Calculated properties

According to r²SCAN, the F-Al pair (F_O–Al_Y) in C-type Y2O3 (in its lowest form at each charge) (remark: not checked against measurements) has a lowest principal value of the defect elastic dipole, q = -1, Fermi energy at the valence-band maximum (expansion positive) of -4.2 eV, an intermediate principal double-force moment of the defect (elastic dipole, positive = expansive), charge -1, Fermi level at the top of the valence band of -1.7 eV and a maximum principal elastic dipole, charge -1, E_F − E_VBM = 0 (positive for expansion) of 10.4 eV.

At the DD-RSH-CAM level, Mn at the Mg position in MgZnO2 (space group Pmc21, No. 26) (an ordered alloy) shows a r_min(Mn–O), charge state q = +3 of 1.68 Å, a magnitude of the Mn displacement from its lattice site for defect charge +3 of 0.03 Å, a r_min(Mn–O), charge state q = +2 of 1.76 Å, a magnitude of the Mn displacement from its lattice site for defect charge +2 of 0.07 Å, a r_min(Mn–O), charge state q = +1 of 1.85 Å and a magnitude of the Mn displacement from its lattice site for defect charge +1 of 0.06 Å.

According to B3LYP-D4/C-PCM with no outer waters, the [Ru(C2O4)2(H2O)2]²⁻ anion in water (octahedral, singlet, ligand bound by 4 carboxyl O; ligand, in any protonation state: oxalate) has a highest vibrational wavenumber in the harmonic approximation of 3807 cm⁻¹.

At the HISS level, the vacancy-P pair (V_Ga–P_N) in GaN (net spin 1 μB at charge -2 and 0 μB at charge -3) (remark: the same atoms are lower as another defect; such values missed their lab check) shows a classical (Franck-Condon) emission energy for radiative electron capture at charge -2 of 0.31 eV, an E_abs for electron photoemission to the conduction band from q = -3 (vertical) of 1.43 eV, a vertical optical emission energy, defect to valence band, charge -3 before capture of 2.63 eV and a vertical photoionization energy for hole emission from charge state -2 of 3.75 eV.

At the HSE level, W in an interstitial position in GaAs (charge +2, spin 1, about C3v symmetry, nucleus: W with 4 Ga at 2.56 to 2.69 Å and 6 As at 2.78 to 2.85 Å, part of the defect and with the most spin) (remark: transition-metal guests' couplings missed their lab check; the orbital term is left out, and may be large; the isotropic part lacks core polarization; in a test radical the isotropic part was over 25% off the all-electron value) shows a b(¹⁸³W) (hyperfine tensor with A∥ = a + 2b) of -10.0 MHz.

According to rev-vdW-DF2, Cu(CF3C(O)CC(CF3)O)* ⟶ Cu* + CF3C(O)CC(CF3)O* over the mixed Al/Cu termination of θ-phase CuAl2(101) (remark: this method puts whole depositions too far uphill) has an energy change of the surface reaction, each species adsorbed on its own of -0.24 eV.

According to r²SCAN, an O atom (bonded to 3 In and 1 Zn; 3.58 Å from the defect) at an O vacancy (charge 0; the missing O was bonded to 3 In and 1 Ga; nearest metals In at 1.5 Å, Ga at 1.8 Å, In at 2.3 Å, In at 2.4 Å and Zn at 3.0 Å) in amorphous indium gallium zinc oxide with an atomic ratio of In:Ga:Zn = 3:1:2 (remark: not checked against measurements; a learned potential made the glass; it may ionize in a larger cell; with the core hole its sign may differ) has an initial-state O 1s core-level shift (CLS) from the mean O binding energy in the defect-free film of 0.20 eV and a change in the atom's initial-state O 1s binding energy on introducing the defect of -0.02 eV.

At the HSE level, Au at the Bi position in Aurivillius-phase SrBi2Ta2O9 (space group Cmc21, No. 36) (remark: spin-orbit coupling matters here, and is left out; less sure for a partly filled d or f shell; the carriers may be the host's own; a charge may not be stable; the host's gap is unsure) shows a (+4/+3) defect level above the top of the valence band of 0.44 eV, a (+4/+3) defect level below the bottom of the conduction band of 3.32 eV, a (+3/+2) defect level above the top of the valence band of 0.95 eV, a (+3/+2) defect level below the bottom of the conduction band of 2.80 eV, a (+2/0) defect level above the top of the valence band of 0.97 eV and a (+2/0) defect level below the bottom of the conduction band of 2.79 eV.

According to DD-PBE0 on HSE06 geometries, C on Al's site next to La on Al's site in alpha-Al2O3 (space group R-3c) (charge +2, spin 1/2, about C1 symmetry, nucleus: La with 11 O at 2.14 to 3.05 Å, part of the defect, 2.14 Å from the atom with the most spin) (remark: the isotropic part lacks core polarization) has an A_iso(¹³⁹La) of 114 MHz and a ¹³⁹La dipolar hyperfine term A_dip (A∥ = A_iso + 2A_dip) of 65.1 MHz.

At the RPBE//rev-vdW-DF2 level, decomposition of adsorbed WO(C6H6) to adsorbed WO and adsorbed C6H6 on the W(110) surface (remark: this method puts whole depositions too far uphill; an adsorbate's ring lies on the surface, and has nearly left its metal) shows an energy change of the surface reaction, each species adsorbed on its own of 0.39 eV.

According to r²SCAN, an O atom (bonded to 2 Ga; to 3 Ga without the defect; 2.06 Å from the defect) at an O vacancy (charge +2; the missing O was bonded to 4 Ga; nearest metals Ga at 2.0 Å, Ga at 2.1 Å, Ga at 2.3 Å, Ga at 2.4 Å and Ga at 3.6 Å) in gallium zinc oxide (amorphous, 5 Ga per 1 Zn) (remark: not checked against measurements; a learned potential made the glass; without the cell's charged background, about 0.2 eV higher per unit of positive charge; with the core hole its sign may differ) has an initial-state O 1s core-level shift (CLS) from the mean O binding energy in the defect-free film of -0.64 eV and a change in the atom's initial-state O 1s binding energy on introducing the defect of -0.42 eV.

At the r²SCAN level, Li on Zn's site next to Li on Zn's site in InGaZnO4 (space group P2/m) (with its cations ordered, net spin 1 μB at charge -1 and 0 μB at charge -2) (remark: the pair isn't bound at some charges; the carrier changes its orbital on the way; such barriers missed their lab check, and real ones can be far lower) shows a classical activation energy for electron capture at charge -1, from the CC diagram of 0.00 eV.